Calculated properties

r2SCAN+rVV10 predicts that NiCoP2S6 (C2) has a ΔE_f of -0.40 eV atom⁻¹.

r2SCAN gives CaPt4B (P6/mmm) a ΔE_f of -0.72 eV atom⁻¹.

r2SCAN gives Y4Pt9Al24 (P-1) a ΔE_f of -0.99 eV atom⁻¹.

r2SCAN predicts that KSrNpO4 (I4mm) has a ΔE_f of -2.98 eV atom⁻¹.